[r2SCAN+rVV10 with HSE06 band edges] GeSi2As3 (space group C2/m), point defect Se_As, 4i Wyckoff site with reduced coordinates (0.04, 0, 0.33): PL FWHM (300 K, hole capture, initial charge 0) = 0.33 eV
[r2SCAN with HSE06 band edges] BaAg2MgV2O8 (space group P-3), point defect La_Ba (remark: further charges may be stable): PL FWHM (300 K, hole capture, initial charge 0) = 0.64 eV
[r2SCAN+rVV10 with HSE06 band edges] Nb2PS10 (space group P2_12_12), point defect V_P (remark: further charges may be stable): luminescence band width at 300 K for capture of an electron by the defect with charge 0 = 0.25 eV
[r2SCAN with HSE06 band edges] wurtzite aluminum nitride (space group P6_3mc), point defect Sb_Al: PL FWHM (300 K, hole capture, initial charge +1) = 0.64 eV
[r2SCAN with HSE06 band edges] RbYO2 (space group R-3m), Rb vacancy (remark: further charges may be stable): luminescence band width at 300 K for capture of an electron by the defect with charge 0 = 0.57 eV
[r2SCAN with HSE06 band edges] BaCa2Si3O9 (space group P-1), Co on Ca's site, site 2i at 0.27 0.22 0.49: luminescence band width at 300 K for capture of an electron by the defect with charge +1 = 0.74 eV
[r2SCAN with HSE06 band edges] La2MgPtO6 (space group P21/c), Mg on Pt's site (remark: further charges may be stable): luminescence band width at 300 K for capture of an electron by the defect with charge -1 = 0.52 eV
[r2SCAN with HSE06 band edges] BaGa(BO3)F2 (space group P6_3/m), point defect V_Ba: luminescence band width at 300 K for capture of an electron by the defect with charge -1 = 0.87 eV
[r2SCAN+rVV10 with HSE06 band edges] PtS2 (platinum disulfide) (space group R-3m), point defect N_S: PL FWHM (300 K, hole capture, initial charge -1) = 0.30 eV
[r2SCAN with HSE06 band edges] Er2HfS5 (space group Pnma), point defect V_Hf (remark: further charges may be stable): PL FWHM (300 K, hole capture, initial charge -4) = 0.27 eV
[hybrid DFT (HSE06)] zinc-blende silicon carbide, point defect Co_i: PL FWHM (300 K, hole capture, initial charge 0) = 0.46 eV
[r2SCAN+rVV10 with HSE06 band edges] Cd4BeSe5 (space group I-4), vanadium on the Cd site: PL FWHM (300 K, hole capture, initial charge 0) = 0.36 eV
[r2SCAN with HSE06 band edges] ZnAs2 (zinc diarsenide) (space group P4_32_12), point defect O_As, site multiplicity 8, Wyckoff letter b, coordinates 0.0, 0.98, 0.87: PL FWHM (300 K, hole capture, initial charge -1) = 0.31 eV
[r2SCAN with HSE06 band edges] KNaLaNbO5 (space group P4/nmm), point defect Mg_La (remark: further charges may be stable): luminescence band width at 300 K for capture of an electron by the defect with charge 0 = 0.78 eV
[r2SCAN with HSE06 band edges] MgAu2F8 (space group P21/c), O on F's site, site 4e at 0.07 0.1 0.19: PL FWHM (300 K, hole capture, initial charge -1) = 0.47 eV
[r2SCAN with HSE06 band edges] clinopyroxene ZnSiO3 (space group C2/c), P on Si's site: PL FWHM (300 K, hole capture, initial charge 0) = 0.76 eV